Calculated properties

Crystal & Case & Theory & Remark & Shortest bond length Ru-Ru [Å] & Longest bond length Ru-Ru [Å] & Bond length Ru-O (to the adsorbate) [Å] \\
\hline
Ru(0001)-p(2×2)-O (θ = 1/4, hcp sites) & surface Ru atom (bonded to 9 Ru, and to O of the adsorbate; 1.2 Å below the adsorbate-free surface's top heavy atom) beside the adsorbed product of the step H2O → OH* + H* (H2O dissociates at a bond to H), coverage 0.99 per nm² & r2SCAN+rVV10 & the product may have lower forms & 2.56 & 2.74 & 2.08 \\